Calculations on Cu6Si2N [Fm-3m] with PET-OMAD-S (machine-learned potential) yield a ΔE<sub>f</sub> of 0.2 eV per atom.